Calculated properties

DFT (PBEsol) predicts that LaFe2AsN in Cmcm (+2% biaxial strain in the (100) plane, other dimensions held) (remark: doubtful) has an E_strain of 13.12 meV atom⁻¹.

MACE-MPA-0 (machine-learned potential) predicts that Pd₂PtCoSi₄ in No. 6 (+1.5% uniaxial strain along [001]) has an E_strain of 1.390 meV atom⁻¹ and an applied uniaxial stress (σ > 0 for tension) of 2.118 GPa.

PET-MAD-S 1.6 (machine-learned potential) gives a two-dimensional crystal of BiSb₃Se₄Te₂ (+1.6% biaxial strain in its plane) an E_strain of 3.353 meV atom⁻¹ and a mean in-plane 2D stress (positive = tensile) of 1.071 N/m.

PET-OMat-S (machine-learned potential) gives GeMoO₅ in No. 31 (+3% uniaxial strain along [010]) an E_strain of 10.68 meV atom⁻¹ and an applied uniaxial stress (σ > 0 for tension) of 8.467 GPa.

DFT (PBE) predicts that HgCdSSe in No. 156 (+0.75% uniaxial strain along [11-20]) has an E_strain of 0.157 meV atom⁻¹ and an applied uniaxial stress (σ > 0 for tension) of 0.294 GPa.

PBE+D3(BJ) predicts that Ag4ClI3 in P3m1 (+4.5% shear strain between [1-100] and [0001]) has an E_strain of 0.115 meV atom⁻¹ and a shearing stress of 0.034 GPa.

GFN1-xTB (tight binding) predicts that AlIn₆P₅As₂ in No. 160 (+1.5% biaxial strain in the (0001) plane) has an E_strain of 3.819 meV atom⁻¹ and a direction-averaged in-plane stress σip (positive for tension) of 1.563 GPa.

PET-OMat-S (machine-learned potential) gives GeFe2O4 in Fd-3m (-0.75% biaxial strain in the (111) plane) an E_strain of 0.933 meV atom⁻¹ and a direction-averaged in-plane stress σip (positive for tension) of -1.739 GPa.

DFT (PBE) predicts that SnSi₃Ge₄ in No. 156 (+1.2% biaxial strain in the (0001) plane) has an E_strain of 3.240 meV atom⁻¹ and a direction-averaged in-plane stress σip (positive for tension) of 1.839 GPa.

SevenNet-l3i5+D3(BJ) (machine-learned potential) predicts that Ti₂PbSrO₆ in No. 38 (-3% biaxial strain in the (001) plane, other dimensions held) has an E_strain of 29.61 meV atom⁻¹ and a direction-averaged in-plane stress σip (positive for tension) of -13.97 GPa.

MACE-MPA-0+D3(BJ) (machine-learned potential) predicts that BN in No. 216 (-1.6% biaxial strain in the (001) plane) has an E_strain of 6.587 meV atom⁻¹ and a direction-averaged in-plane stress σip (positive for tension) of -11.26 GPa.

Stillinger-Weber (force field) predicts that a sheet of WS2 (+0.5% biaxial strain in its plane) has an E_strain of 0.685 meV atom⁻¹ and a mean in-plane 2D stress (positive = tensile) of 0.766 N/m.

PET-OMat-S (machine-learned potential) predicts that Fe₃Mn in No. 123 (+3% biaxial strain in the (100) plane, other dimensions held) has an E_strain of 23.08 meV atom⁻¹ and a direction-averaged in-plane stress σip (positive for tension) of 10.55 GPa.

PET-OMat-S (machine-learned potential) gives ZnGeO3 in C2/c (+2.4% uniaxial strain along [001]) an E_strain of 1.704 meV atom⁻¹ and an applied uniaxial stress (σ > 0 for tension) of 1.784 GPa.

PET-OMat-S (machine-learned potential) predicts that a two-dimensional crystal of SnPbGeTe₄ (+0.8% biaxial strain in its plane) has an E_strain of 0.597 meV atom⁻¹ and a mean in-plane 2D stress (positive = tensile) of 0.513 N/m.

LAK gives Mg₃SeTe₂ in No. 44 (+0.75% biaxial strain in the (010) plane) an E_strain of 0.787 meV atom⁻¹ and a direction-averaged in-plane stress σip (positive for tension) of 0.541 GPa.

CHGNet 0.3.0 (machine-learned potential) gives NaCuSe in P4/nmm (+2% uniaxial strain along [110]) an E_strain of 0.713 meV atom⁻¹ and an applied uniaxial stress (σ > 0 for tension) of 0.568 GPa.

revPBE+D3(BJ) predicts that AuTeI in No. 14 (+1.5% biaxial strain in the (010) plane) (remark: doubtful: it includes the strain energy of another functional's geometry) has an E_strain of 3.267 meV atom⁻¹.

DFT (PBEsol) predicts that Au₅Ba in No. 191 (+4.5% uniaxial strain along [1-100], other dimensions held) has an E_strain of 11.91 meV atom⁻¹ and an applied uniaxial stress (σ > 0 for tension) of 4.110 GPa.

PET-OMat-S (machine-learned potential) gives HInO2 in Pmn21 (-1.5% uniaxial strain along [001]) an E_strain of 1.183 meV atom⁻¹ and an applied uniaxial stress (σ > 0 for tension) of -2.317 GPa.

DFT (PBE) gives MoWSi₄ in No. 3 (+3% biaxial strain in the (001) plane) (remark: doubtful: it includes the strain energy of another functional's geometry) an E_strain of 11.49 meV atom⁻¹.

MACE-MPA-0 (machine-learned potential) gives a two-dimensional crystal of MoSSe (+0.75% uniaxial strain in its plane, at right angles to a shortest lattice vector) an E_strain of 0.689 meV atom⁻¹ and a uniaxial stress (tension positive) of 0.952 N/m.

MEAM (force field) predicts that PdCo in No. 166 (+2% uniaxial strain along [0001], other dimensions held) has an E_strain of 8.512 meV atom⁻¹ and an applied uniaxial stress (σ > 0 for tension) of 10.03 GPa.

SevenNet-l3i5 (machine-learned potential) gives SnRuSr₂O₆ in No. 12 (+1% uniaxial strain along [100], other dimensions held) an E_strain of 0.954 meV atom⁻¹ and an applied uniaxial stress (σ > 0 for tension) of 2.293 GPa.

DFT (PBE) gives WTeMo₂O₁₂ in No. 107 (+3% biaxial strain in the (001) plane, other dimensions held) an E_strain of 37.88 meV atom⁻¹ and a direction-averaged in-plane stress σip (positive for tension) of 13.76 GPa.

vdW-DF gives Rb₂SiF₆ in No. 225 (+1% uniaxial strain along [111], other dimensions held) an E_strain of 0.112 meV atom⁻¹ and an applied uniaxial stress (σ > 0 for tension) of 0.231 GPa.

rev-vdW-DF2 predicts that RuO₄ in No. 15 (+0.8% uniaxial strain along [001]) has an E_strain of -0.035 meV atom⁻¹ and an applied uniaxial stress (σ > 0 for tension) of 0.149 GPa.

PET-MAD-S 1.6 (machine-learned potential) predicts that Zn₃MgO₄ in No. 156 (+2% uniaxial strain along [0001]) has an E_strain of 2.105 meV atom⁻¹ and an applied uniaxial stress (σ > 0 for tension) of 2.924 GPa.

MACE-MPA-0 (machine-learned potential) gives NbTiCN in No. 160 (+3.38% shear strain between [1-100] and [0001]) an E_strain of 6.331 meV atom⁻¹ and a shearing stress of 5.835 GPa.

DFT (PBE) predicts that HgCdAsBr in No. 160 (-2.4% uniaxial strain along [0001]) has an E_strain of 2.536 meV atom⁻¹ and an applied uniaxial stress (σ > 0 for tension) of -0.996 GPa.

PET-OMat-S (machine-learned potential) gives W3MoB8 in P3m1 (+1.12% shear strain between [11-20] and [1-100]) an E_strain of 0.806 meV atom⁻¹ and a shearing stress of 2.494 GPa.

PET-MAD-S 1.6 (machine-learned potential) predicts that SiO2 in P1 (+1% biaxial strain in the (001) plane) has an E_strain of 1.064 meV atom⁻¹ and a direction-averaged in-plane stress σip (positive for tension) of 1.017 GPa.